Compound & Symmetry & Case & Theory & α$_L$(300 K) from MD with a universal MLIP [ppm/°C] \\
\hline
Nb2Ni5Cu & P4/mmm & temperature: 1600 & PET-MAD, by classical dynamics at 300 K & 10.7 \\
orthorhombic NiGe & Pnma & temperature: 1100 & PET-MAD, by classical dynamics at 300 K & 14.1 \\
ordered PdIn$_{0.5}$Al$_{0.5}$ & P4/mmm & temperature: 1200 & PET-MAD, by classical dynamics at 300 K & 17.2 \\